With DFT-PBEsol, we obtain for NaH₃N₃C₃O₃Cl (R3m) an elastic stiffness c33 of 10.35 GPa, an elastic stiffness c44 of 0.75 GPa and a Poisson's ratio from the Hill-averaged bulk and shear moduli of 0.404.
With LAK, we obtain for SnPbGeSi (I2₁2₁2₁) a DOS within ~0.4 eV of E_F of 0.081 states/eV per atom.
Calculations on TaWN₂ (Cmc2₁) with DFT-r2SCAN yield a DOS within ~0.2 eV of E_F of 0.424 states/eV per atom.
With r²SCAN+SOC, we obtain for Pd₂Tl₃ (P-3m1) (ε_biax = -0.8% in the (10-10) plane) a DOS within ~0.2 eV of E_F of 0.283 states/eV per atom.
Calculations on ordered Ga₀.₄Al₀.₆N (R3m) with MACE-MPA-0 (machine-learned potential) yield a G_VRH of 107.0 GPa, a Hill Young's modulus E_H of 267.5 GPa, an elastic stiffness c11 of 352.1 GPa, an elastic stiffness c12 of 105.2 GPa, an elastic stiffness c13 of 74.67 GPa and an elastic stiffness c33 of 393.4 GPa.
With rVV10, we obtain for Ti₃Sn₂S₅Se₅ (P3m1) a formation enthalpy of -0.9 eV per atom.
Calculations on FrTl₂NbSeS₃ (Cm) with DFT-HSE06 (remark: doubtful: it includes the strain energy of another functional's geometry) yield a mixing energy relative to FrTl₂NbS₄ and FrTl₂NbSe₄ in the I-42m structure of -10.49 meV per atom.
With DFT-r2SCAN, we obtain for Co₂NiSi₃P₆ (C2) ((010) in-plane biaxial strain of +2.4%, no out-of-plane cell relaxation) a DOS within ~0.4 eV of E_F of 0.493 states/eV per atom, a strain-induced change in total energy of 15.65 meV per atom and an average in-plane stress (σ_xx + σ_yy)/2 (tensile > 0) of 5.992 GPa.
Calculations on NaBiSeTe (R3m) with DFT-r2SCAN yield an electron effective mass of 0.18 m0.
Calculations on Hf₂In₂N (R-3m) with DFT-r2SCAN yield a formation enthalpy of -0.9 eV per atom.
Calculations on FeNbO₄ (F222) with DFT-r2SCAN yield a total magnetic moment per atom of 0.0 μB per atom.
Calculations on Sc3Al3P2O6 (C2/m) with DFT-PBEsol yield a formation enthalpy of -2.4 eV per atom.
Calculations on BaCa₄Cd (P4/mmm) (ε_biax = +3% in the (001) plane) with DFT-r2SCAN yield a lowest zone-center optical phonon frequency (negative if imaginary) of 39.94 cm-1.
With r²SCAN+D3(BJ), we obtain for YTeBr (Pmmn) (ε_biax = +1% in the (001) plane) a mean atomic volume of 35 Å^3/atom.
With PET-OMat-S (machine-learned potential), we obtain for HfMo5 (P4/mmm) an elastic stiffness c44 of 76.59 GPa, a Poisson's ratio from the Hill-averaged bulk and shear moduli of 0.319, a longitudinal sound speed in the polycrystalline material of 5.499 km s⁻¹, a transverse wave speed c_T in a polycrystalline solid of 2.833 km s⁻¹ and a Debye temperature from elastic constants of 370.7 K.
Calculations on 1T-TiTe₂ (P-3m1) (+1.5% [1-100]/[11-20] shear strain) with rVV10 yield a lowest zone-center optical phonon frequency (negative if imaginary) of 94.85 cm-1.
With OFR2, we obtain for Sn2Si3C4Ge (P3m1) (+0.5% uniaxial strain along [11-20]) a computed energy band gap of 0.0 eV.
Calculations on ordered In₀.₂₅Ga₀.₇₅As (Pmm2) with DFT-HSE06 (remark: doubtful: it includes the strain energy of another functional's geometry) yield a formation enthalpy of -0.4 eV per atom.
With AFQMC, we obtain for Sr₂SiO₄ (I4/mmm) a cohesive energy per atom of 5.812 eV per atom.
With DFT-PBEsol, we obtain for CdIn₂SiAs₃P (Cm) a formation enthalpy of -0.2 eV per atom.
Calculations on KAgTe (P-6m2) with PET-OMAD-S (machine-learned potential) yield a G_VRH of 13.76 GPa, a Hill Young's modulus E_H of 35.08 GPa, an elastic stiffness c11 of 73.93 GPa, an elastic stiffness c12 of 34.28 GPa, an elastic stiffness c13 of 7.13 GPa and an elastic stiffness c33 of 27.90 GPa.
With DFT (LDA), we obtain for PtZn3 (Pmm2) a transverse wave speed c_T in a polycrystalline solid of 2.338 km s⁻¹ and a Debye temperature from elastic constants of 330.9 K.
Calculations on InAl2NP2 (Imm2) (at 4 GPa) with MN15 yield a computed minimum direct energy gap of 3.339 eV.
Experiment gives AuIn (phase not stated) a formation enthalpy of -10.8 kcal/mol (298.15 K). Calculations on AuIn (P63/mmc) with DFT-HSE06 (remark: doubtful: it includes the strain energy of another functional's geometry) yield a formation enthalpy of -0.2 eV per atom.